Calculated properties

pair of neutral Al and In atoms in vacuum, lowest electronic state found, relative to the separate atoms | scalar-relativistic MP2 (remark: not checked against measurements) | interaction energy at a separation of 0.5 Å: 1201.0 eV | interaction energy at a separation of 0.6 Å: 692.7 eV | interaction energy at a separation of 0.7 Å: 429.2 eV | interaction energy at a separation of 0.8 Å: 274.2 eV | interaction energy at a separation of 0.9 Å: 170.2 eV | interaction energy at a separation of 1 Å: 106.5 eV
a-In–Ga–Zn–O with cation ratio In:Ga:Zn = 4:2:3, O atom (bonded to 2 In and 2 Zn; 3.61 Å from the defect) at interstitial H (charge +1; as a hydroxyl; nearest metals Zn at 2.5 Å, Zn at 2.7 Å, Zn at 2.8 Å, In at 2.9 Å and Ga at 3.6 Å) | HSE06 on r2SCAN geometries (remark: such values missed their lab check; a learned potential made the glass) | ¹⁷O quadrupole coupling constant (C_Q): -3.01 MHz
amorphous InGaZnO4, Zn atom (bonded to 4 O; 3.88 Å from the defect) at interstitial H (charge +1; as a hydroxyl; nearest metals Zn at 2.2 Å, Ga at 2.4 Å, In at 2.7 Å, Ga at 2.8 Å and In at 2.9 Å) | HSE06 on r2SCAN geometries (remark: such values missed their lab check; a learned potential made the glass) | C_Q(⁶⁷Zn): -19.1 MHz
silicon (100)-(2×1) with a single hydrogen on each dimer atom, etch step (*Si)2(*SiH)SiH + HF(g) + H2O(g) → (*Si)(*SiH)SiHF + *SiH + H2O(g) (HF breaking the Si-Si back bond, with H2O as the proton's relay), 1.18 nm² cell | rev-vdW-DF2//r2SCAN+rVV10 (remark: not checked against measurements) | pre-reaction coadsorption energy of both molecules, negative when bound: -0.67 eV | reaction energy at infinite separation of both reactants and products: -0.43 eV | reaction energy before product desorption, relative to the separated reactants: -0.73 eV | product desorption energy: 0.30 eV
an isolated pair of neutral Ni and Lu atoms, lowest electronic state found, relative to the separate atoms | scalar-relativistic MP2 (remark: not checked against measurements) | interaction energy at a separation of 0.3 Å: 10825.3 eV | interaction energy at a separation of 0.35 Å: 7149.3 eV | interaction energy at a separation of 0.8 Å: 376.3 eV | interaction energy at a separation of 0.9 Å: 213.7 eV
fluorinated wurtzite ZnO (10-10) surface with an F coverage of 11.9 nm⁻², reaction Zn(py)* + 2 F* → Zn vacancy + ZnF2(py)(g) (py = pyridine) at a top Zn atom (originally bonded to 4 F and 1 O), 1.34 nm² cell | ωB97M-V//r2SCAN+rVV10 (remark: not checked against measurements; a state may be metastable; the surface is metastable, as it has a lower form) | energy to desorb the etch product: 2.84 eV
bare TiN(100) surface, reaction MeSH → SMe* + H* (by S-H scission, on the surface's metal atoms; MeSH = methanethiol), 1.16 nm² cell, gas at 10 Pa | transition-state theory on r2SCAN+rVV10 (remark: this method missed its lab check on sticking probabilities; a structure isn't fully relaxed; assumes that the H is carried off) | log10 of the net rate per site in s⁻¹ at 150 °C, for this reaction in the absence of competing ones: 3.8 | log10 of the net rate per site in s⁻¹ at 250 °C, for this reaction in the absence of competing ones: 3.2 | log10 of the net rate per site in s⁻¹ at 350 °C, for this reaction in the absence of competing ones: 2.8 | log10 of the net rate per site in s⁻¹ at 450 °C, for this reaction in the absence of competing ones: 2.6
amorphous Al2O3 on bixbyite In2O3(001), Al atom (bonded to 5 O at 1.84 to 1.96 Å; 5.8 Å into the amorphous Al2O3 from the interface) in a stack | r2SCAN ΔSCF on HSE06 geometries (remark: atoms' shifts narrowly missed their lab check; one small model of the interface; the frozen core made Al's shifts 12% off in test molecules) | Al 2p core-electron binding energy shift (ΔCEBE), with the a-Al2O3 interior average set to zero: 1.06 eV
free film of θ (C2/m) Al2O3, with water at a chemical potential of -1.5 eV from a free molecule's energy at 0 K, from bulk and surface energies alone | LDA on r2SCAN+rVV10 geometries (remark: the same calculation in r2SCAN+rVV10 missed its lab check; rough under about 2 nm) | thickness below which it is more stable than the α (corundum, R-3c) phase (at that phase's density): 0.56 nm
isolated Rh adatom at the B-type step (triangular microfacet) on Ru(0001) | transition-state theory on r2SCAN+rVV10 with PBEsol's prefactor (remark: this method missed its lab check on barriers; the program warned about an electronic state; the slab's magnetism may be an artefact; the prefactor is assumed, and may be tenfold off) | step-edge exchange rate per path for adatom descent at 25 °C: 40 s⁻¹ | step-edge exchange rate per path for adatom descent at 100 °C: 6300 s⁻¹ | step-edge exchange rate per path for adatom descent at 250 °C: 2e+06 s⁻¹ | step-edge exchange rate per path for adatom descent at 400 °C: 5e+07 s⁻¹
rutile TiO2 supercell (8 formula units) with 1 Si substituting for Ti, (110) film at +2% biaxial strain, space group P1, the ideal rutile cell's axes a ≤ b | DFT (LDA) (remark: not checked against measurements; functionals disagree on how polar it is; for one orientation of the dopants; the cell is polar, so this may be a frozen ferroelectric's response; undoped rutile TiO2 comes out much too soft; includes local shifts around the defects) | ionic polarisation (point-charge model, formal valences): 6.7 μC cm⁻²
amorphous HfO2 film surface with an areal OH density of 6.7/nm², reaction O-H* + MoO2Cl2 → O-MoO2Cl* + HCl at a full inhibitor layer of trimethoxy(propyl)silane (bound by Si(nPr)(OMe)3 + H* → SiC5H13O2* + CH4O; 2.5 per nm²), 1.19 nm² cell | r2SCAN+rVV10 (remark: not checked against measurements; one patch of a glass that a learned potential made; other bonds change too) | reaction energy including product desorption, relative to the separated reactants: -0.14 eV
CrB-type VB in Cmcm, (001) top surface, current along [100], single crystal with fully diffuse surfaces | r2SCAN + a Boltzmann size-effect model (remark: not checked against measurements; its bulk resistivity comes from a calculation that missed its lab check) | ρ(295 K) of a square wire, w = h = 5 nm: 55.2 μΩ-cm | ρ(295 K) of a square wire, w = h = 10 nm: 34.2 μΩ-cm | ρ(295 K) of a square wire, w = h = 20 nm: 23.5 μΩ-cm
Cu(111) (clean surface), reaction Hf(NMe2)4 → C8H23HfN4* + H* (by C-H scission; Hf(NMe2)4 = tetrakis(dimethylamido)hafnium) at a full inhibitor layer of pyrrole (bound by pyrrole → C4H4N* + ½ H2; 4.0 per nm²), 1.48 nm² cell, gas at 10 Pa | transition-state theory on r2SCAN+rVV10 (remark: not checked against measurements; assumes that the H is carried off; the inhibitors move aside, over an unknown barrier; with estimated vibrations) | log10 of the net rate per site in s⁻¹ at 150 °C, for this reaction in the absence of competing ones: -7.5 | log10 of the net rate per site in s⁻¹ at 250 °C, for this reaction in the absence of competing ones: -7.1 | log10 of the net rate per site in s⁻¹ at 350 °C, for this reaction in the absence of competing ones: -6.8
trigonal Ta2N (tantalum heminitride) in P-31m, H_{i}, another low site, H next to 6 Ta and 2 N, 2.14 Å from the nearest ideal Ta site | DFT-r2SCAN | d_min(H-Ta): 2.16 angstrom | d_min(H-N): 2.49 angstrom
H-transfer step from adsorbed CHNH2 to the W(110) surface, CHNH2* → CNH2* + H* | harmonic transition-state theory on optB88-vdW//rev-vdW-DF2 (remark: the same calculation in rev-vdW-DF2 missed its lab check on barriers) | log10(k1/s⁻¹), forward step, T = 200 °C: 10.6 | log10(k1/s⁻¹), forward step, T = 300 °C: 11.1 | log10(k1/s⁻¹), forward step, T = 400 °C: 11.4 | log10 of the backward rate constant in site⁻¹ s⁻¹ at 300 °C and unit coverages: 5.4
the gas-phase dissociative ionization e⁻ + RuO2I2 → RuO2I + I⁺ + 2 e⁻ | r2SCAN-D4//ωB97X-D3(BJ) (remark: not checked against measurements; includes a large, rough spin-orbit shift) | thermochemical reaction threshold ΔE(0 K): 12.09 eV
Pbcn Hf0.5Zr0.5O2 (100) slab in vacuum (6 cation layers), indexed on a 4.9 × 5.7 × 5.2 Å cell, Hf and Zr in alternate planes, in-plane lattice relaxed, with areas as cut, bare | r2SCAN+rVV10 (remark: not checked against measurements) | average cation Bader charge in cation layer 1 from the surface (averaged over both surfaces): 2.56 e | average cation Bader charge in cation layer 2 from the surface (averaged over both surfaces): 2.68 e | average cation Bader charge in cation layer 3 from the surface (averaged over both surfaces): 2.68 e
zinc-blende indium(III) antimonide, Sn_{Sb} | DFT-HSE06 | minimum Sn–In interatomic distance in charge state 0: 2.76 angstrom | off-centre displacement of the Sn atom at charge 0: 0.00 angstrom
TaCl5* + AlH2* → TaCl4* + AlH2Cl* step on the (110) surface of Al3Ta with Al termination | harmonic transition-state theory on RPBE//rev-vdW-DF2 (remark: the program warned about an electronic state) | log10 of the backward rate constant in site⁻¹ s⁻¹ at 300 °C and unit coverages: -1.6
N adatom overlayer on Mo(111), 1.2 nm² cell | RPBE//rev-vdW-DF2 (remark: the surface itself rearranges) | mean formation energy per adsorbate at 20.8 per nm², against N2(g): -0.26 eV
one Fe adatom on free-standing 1L 1H-MoS2 with one substitutional Nb (Nb_Mo) | RPBE on r2SCAN+rVV10 geometries (remark: not checked against measurements; the path crosses beside the opening) | permeation barrier across the sheet, referenced to the landing site: 2.73 eV
Co(0001) (clean surface), reaction MoO2Cl2 → MoO2Cl* + Cl* at a full inhibitor layer of 3-hexyne (bound by hexyne → C6H9* + ½ H2; 3.4 per nm²), less one molecule per cell,, 1.47 nm² cell | optB88-vdW//r2SCAN+rVV10 (remark: not checked against measurements; the reference layer relaxed to a lower form) | reaction energy to the adsorbed products, relative to the separated reactants: -2.45 eV
a-In–Ga–Zn–O with cation ratio In:Ga:Zn = 2:1:1, O atom (bonded to 3 In and 1 Zn at 1.96 to 2.26 Å), defect-free, quenched sample 2 | HSE06 on r2SCAN geometries (remark: such values missed their lab check; a learned potential made the glass) | ¹⁷O quadrupole coupling constant (C_Q): 2.32 MHz
amorphous SiO2 with a surface Si-CH3 density of 4.1 nm⁻², Zr atom (in Cl3Zr; bonded to 3 Cl, and to O of the surface) of reacted ZrCl4 (split into Cl3Zr (on O) and Cl (on Si)), coverage 0.69 per nm² | r2SCAN+rVV10 (remark: one small patch, and a learned potential made the glass; other products may be lower) | shortest Zr–Cl bond: 2.34 angstrom | d_max(Zr–Cl): 2.35 angstrom | adsorbate–surface Zr–O bond length: 1.91 angstrom | vertical offset Δz from the highest non-H atom of the pre-adsorption surface: 1.4 angstrom
gas-phase ion-pair formation e⁻ + SnCl4(NCMe) → SnCl4⁻ + MeCN⁺ + e⁻, NCMe: acetonitrile | B2GP-PLYP-D3(BJ)//ωB97X-D3(BJ) (remark: not checked against measurements) | thermochemical reaction threshold ΔE(0 K): 9.93 eV
substrate-free ZrO2 film with a thickness of 8 cation layers, cut parallel to the (011) plane of the polar Pca21 crystal, polar axis c, with 3 HCl taken up on each face per 38 Å² cell | r2SCAN+rVV10 (remark: not checked against measurements; it may have no barrier to the lower form; some molecules are loosely bound and turn easily; sensitive to the arrangement of H; only metastable; the k-mesh can miss a band edge) | χ (bulk CBM, P⁺ surface): 3.59 eV | depth of the bulk conduction band minimum below the vacuum level of the negative polar face: 4.76 eV
F_i defect in amorphous In-Ga-Zn oxide, cation ratio In:Ga:Zn = 2:3:1, at a site where it rests at charge -1 as a fluoride ion, with F bonded to In at 2.08 Å, In at 2.14 Å, In at 2.63 Å, Fermi level at the conduction band minimum, against ½F2 | DFT-HSE06 (remark: a learned potential made the glass; not checked against measurements; one site in one model) | defect formation energy E^f[X^q] for q = -1: -3.09 eV
pair of neutral Si and Kr atoms in vacuum, lowest electronic state found, relative to the separate atoms | scalar-relativistic Hartree-Fock (remark: not checked against measurements) | interaction energy at a separation of 1.8 Å: 5.789 eV | interaction energy at a separation of 2 Å: 2.960 eV | interaction energy at a separation of 2.2 Å: 1.578 eV | interaction energy at a separation of 2.4 Å: 0.867 eV | interaction energy at a separation of 2.6 Å: 0.484 eV | interaction energy at a separation of 2.8 Å: 0.270 eV
gas-phase reaction SiMe3(NEt2) + H2O → SiMe3(OH) + HNEt2 | transition-state theory on r2SCAN-D4//PBE0-D3(BJ) (remark: not checked against measurements; the barrier from the reactants' complex may be much higher) | log10 of the pseudo-first-order rate constant in s⁻¹ at 100 Pa of co-reactant and 200 °C: -6.9 | log10 of the pseudo-first-order rate constant in s⁻¹ at 100 Pa of co-reactant and 300 °C: -5.3 | log10 of the pseudo-first-order rate constant in s⁻¹ at 100 Pa of co-reactant and 400 °C: -4.3
zinc-blende aluminium arsenide in F-43m, In_{Al}, neutral, 1e20 defects/cm³ | r2SCAN + T-matrix and Boltzmann transport (remark: this method missed its lab check) | κL (300 K, boundary MFP 20 nm): 7.52 W/(m·K) | κL (300 K, boundary MFP 100 nm): 16.0 W/(m·K) | κL (300 K, boundary MFP 1000 nm): 27.5 W/(m·K)
H:Si0.5Ge0.5(100)-(2×1) with both atoms of every dimer singly H-terminated, C atom (in CH3O2; bonded to 2 H and 2 O) of reacted HCOOH (turned into CH3O2 (with H from the slab, on Si)), coverage 0.82 per nm² | HSE06 ΔSCF on r2SCAN+rVV10 geometries (remark: not checked against measurements; one random arrangement of the alloy; other products may be lower) | C 1s binding energy shift vs. gaseous HCOOH (reference C bonded to H and 2 O): -3.37 eV